Simulation summary

When amorphous Al50Ti50 oxide is calculated with r2SCAN+rVV10 (remark: a learned potential made the glass), the density is 3.682 g/cm^3, the Young modulus is 150.343 GPa, the mean number of nearest neighbours around a cation is 5.296, the average bond length is 1.895 Å and the ΔE_form is -3.257 eV/atom.